First-principles data

Formula & Symmetry & Method & Lattice parameter a [Å] & Unit-cell parameter c [Å] & Crystal density [g/cm3] & Nearest-neighbor distance averaged over all atoms [Å] & Smallest interatomic separation [Å] \\
\hline
CrNi$_{3}$ & P$\bar{6}$m2, #187 & GGA-PBEsol & 2.467 & 8.004 & 8.981 & 2.441 & 2.433 \\